crystal; system; method; remark; result
reaction IrCl(CO)3* → IrCl(CO)2* + CO* on Al/Ir-terminated IrAl(110) precovered with 5.9 Cl per nm²; lateral cell area: 1.02 nm²; r²SCAN+rVV10//rev-vdW-DF2; "the same calculation in rev-vdW-DF2 missed its lab check on clean surfaces' barriers; the surface itself rearranges; the layer rearranges into a higher form than its reference, and a lower one may exist; further bonds break past the saddle"; "transition-state energy referenced to the vapour-phase reactant -1.93 eV; ETS(covered) − ETS(clean), both relative to the gas phase 1.41 eV"
the reaction Si2H6* → 2 SiH3* on Rh(211) precovered with 5.6 Cl per nm²; 1.07 nm² cell; optB88-vdW//rev-vdW-DF2; "the same calculation in rev-vdW-DF2 missed its lab check on clean surfaces' barriers; the path may rise further; any barrier to entering the layer is left out; only an estimate, as no saddle converged"; transition-state energy referenced to the vapour-phase reactant -0.43 eV
CH3CH2I* → C2H5* + I* on Ru(0001) precovered with 5.9 CH3/nm²; lateral cell area: 1.02 nm²; rev-vdW-DF2; "this method missed its lab check on clean surfaces' barriers; any barrier to entering the layer is left out"; transition-state energy referenced to the vapour-phase reactant -0.66 eV
reaction SiH3N(CH3)2* → SiH2N(CH3)2* + H* on Si-terminated tetragonal WSi2(112) precovered with 9.6 CO per nm²; lateral cell area: 1.24 nm²; rev-vdW-DF2; "this method missed its lab check on clean surfaces' barriers; the layer has a lower arrangement that the search missed; the barrier may be far too high, as the path may not begin at the reactant's lowest pose; the saddle has no imaginary mode on a rigid slab; the surface itself rearranges; counts from the reactant's rearranged layer; the search may have missed a lower arrangement of the layer; may include a further rebuilding of the surface; the layer is metastable; any barrier to entering the layer is left out"; transition-state energy referenced to the vapour-phase reactant 0.11 eV
MoI4(a) → MoI3(a) + I(a) on the Mo(110) surface with a preadsorbed silicon density of 10.7 atoms/nm²; lateral cell area: 1.12 nm²; rev-vdW-DF2; this method missed its lab check on clean surfaces' barriers; transition-state energy referenced to the vapour-phase reactant -3.07 eV
reaction Co(acac)3* → Co(CH3C(O)CHC(CH2)O)(acac)2* + H* on Co/Si-terminated CoSi(100) precovered with 10.2 H per nm²; 1.56 nm² cell, acac: acetylacetonate; RPBE//rev-vdW-DF2; -; transition-state energy referenced to the vapour-phase reactant 3.88 eV
reaction Al(EtCp)I2* → Al(EtCp)I* + I* on Al-terminated Ni2Al3(10-11); -; rev-vdW-DF2; this method missed its lab check; transition-state energy referenced to the vapour-phase reactant -2.89 eV
the reaction SiH3N(CH3)2* → N(CH3)2* + SiH3* on Si-terminated tetragonal MoSi2(112) precovered with 6.5 Br per nm²; 1.24 nm² cell; RPBE//rev-vdW-DF2; "the layer has a lower arrangement that the search missed; the barrier may be too high, as the path starts above the reactants' lowest state; the surface itself rearranges"; "transition-state energy referenced to the vapour-phase reactant 3.65 eV; ETS(covered) − ETS(clean), both relative to the gas phase 3.46 eV"